Computed values

crystal; symmetry; case; method; remark; result; experiment
Sr₂TiAlO₆; No. 225; -; DFT (r2SCAN); -; "electron-phonon coupling constant λ 0.158; electrons' mean free path at 300 K 7.276 nm"; -
CaAuZn₂; No. 160; -; DFT (PBEsol); -; "resistivity times mean free path, ρλ (mean over directions) 10.74 10⁻¹⁶ Ω m²; resistivity times mean free path, ρλ (in the basal plane) 9.511 10⁻¹⁶ Ω m²; resistivity times mean free path, ρλ (along c) 14.49 10⁻¹⁶ Ω m²; Poisson's ratio (Hill average) 0.300; longitudinal speed of sound in a polycrystal 3.365 km/s; transverse speed of sound in a polycrystal 1.797 km/s"; -
Pb₂ZnS₃; No. 71; -; hybrid DFT (HSE06); -; electron effective mass 0.25 electron masses; -
MoWSe₆; No. 12; -; r2SCAN+rVV10+SOC; -; volume 21.9 Å³ per atom; -
LaYCN₂O₂; No. 156; at 20 GPa; evGW0@PBEsol; -; computed smallest direct gap 5.658 eV; -
Li₂NaZnF₆; No. 225; -; rMS-RPBEl; -; volume 14.1 Å³ per atom; -
Al₃As₂Sb; No. 156; -1% biaxial strain in the (0001) plane; DFT (r2SCAN); -; strain normal to the (0001) plane 0.492 %; -
InAsO₃; No. 160; -; DFT (PBEsol); -; volume 15.6 Å³ per atom; -
Tl₂Ga₂S₃Te; No. 156; at 1 GPa; evGW0@r2SCAN; -; computed smallest direct gap 0.703 eV; -
half-Heusler CuMgBi; F-43m; at 3 GPa; DFT (r2SCAN); -; "lattice constant a 6.271 Å; density 7.995 g/cm³; mean distance to the nearest neighbour 2.715 Å"; CuMgBi (cubic fluorite-like, F-43m) at ambient pressure: a = 6.256 Å
Al2PN; P4/mmm; -; DFT (r2SCAN); -; volume 12.4 Å³ per atom; -
WNi₂Au; No. 123; -; DFT (r2SCAN); -; "resistivity from phonons at 300 K (in the basal plane) 8.860 μΩ cm; resistivity from phonons at 300 K (along c) 10.18 μΩ cm; electron-phonon coupling constant λ 0.278; electrons' mean free path at 300 K 11.50 nm"; -
RbKLiTiOF₅; No. 44; -; DFT (PBEsol); -; volume 13.4 Å³ per atom; -
NiPd₃Ag; No. 15; -; hybrid DFT (HSE06); -; "density of states within about 0.4 eV of the Fermi level 0.357 states/eV per atom; spin polarisation near the Fermi level -35.10 %; largest spin moment on one atom 1.566 μB"; -
Zn₂SSe; No. 31; -; DFT (r2SCAN); without LO-TO splitting; highest zone-center phonon 315 cm⁻¹; -
Hf₃TiO₈; No. 71; on the lattice of Hf3SiO8; TM; -; computed smallest direct gap 2.918 eV; -